α-Al2O3, Fe in an interstitial position, q = +3, 1 unpaired spin by DFT-HSE06 → on-site IFC of Fe (softest axis) 38.5 eV/Å², on-site force constant of Fe along the intermediate principal axis 40.4 eV/Å², on-site spring constant k_max of iron in the direction of greatest stiffness 48.3 eV/Å²
AlN, Fe in an interstitial position, q = +3, 1 unpaired spin by DFT-PBEsol → on-site IFC of Fe (softest axis) 19.2 eV/Å², on-site force constant of Fe along the intermediate principal axis 27.3 eV/Å², on-site spring constant k_max of iron in the direction of greatest stiffness 27.3 eV/Å²